| crystal | symmetry | case | theory | result |
|---|---|---|---|---|
| fluorite-type PtSn$_2$ | Fm$\bar{3}$m, no. 225 | -1.2% biaxial strain in the (110) plane | HSE | lowest optical phonon at the zone centre (negative if imaginary) 127.5 cm⁻¹ |
| HfSi2GeO8 | Cmm2 | at 3 GPa | GGA-PBEsol | lowest optical phonon at the zone centre (negative if imaginary) 32.77 cm⁻¹; mean electronic relative permittivity 4.209; long-wavelength refractive index (mean over directions) 2.051 |
| CuGeSbTe | R3m, no. 160 | - | SevenNet-0 (machine-learned potential) | lowest optical phonon at the zone centre (negative if imaginary) 36.83 cm⁻¹ |
| CaNiAg4 | P-6m2 | - | GGA-PBEsol | lowest optical phonon at the zone centre (negative if imaginary) 39.55 cm⁻¹ |
| MoV$_2$N | P4/nmm, no. 129 | - | HSE | lowest optical phonon at the zone centre (negative if imaginary) 97.44 cm⁻¹ |
| TaRu$_5$ | P$\bar{6}$2m, no. 189 | - | HSE | lowest optical phonon at the zone centre (negative if imaginary) 131.2 cm⁻¹ |
| Bi$_2$AsN | P4/mmm, no. 123 | - | HSE | lowest optical phonon at the zone centre (negative if imaginary) -288.4 cm⁻¹ |
| Y$_2$AsN | P4/mmm, no. 123 | - | HSE | lowest optical phonon at the zone centre (negative if imaginary) -195.9 cm⁻¹ |
| Pb$_4$GeSn$_3$ | Amm2, no. 38 | -2.4% biaxial strain in the (010) plane, other dimensions held | PET-MAD-S 1.6 (machine-learned potential) | lowest optical phonon at the zone centre (negative if imaginary) 13.57 cm⁻¹ |
| LaPdAuZn | R3m | - | GGA-PBEsol | lowest optical phonon at the zone centre (negative if imaginary) 79.70 cm⁻¹ |
| Rb$_2$K$_2$Sr$_3$CaAs$_4$ | Fmm2, no. 42 | - | GGA-PBEsol | lowest optical phonon at the zone centre (negative if imaginary) 29.21 cm⁻¹ |
| ZnSiAs$_2$ | R3m, no. 160 | -1% biaxial strain in the (11-20) plane | r²SCAN | lowest optical phonon at the zone centre (negative if imaginary) 65.09 cm⁻¹ |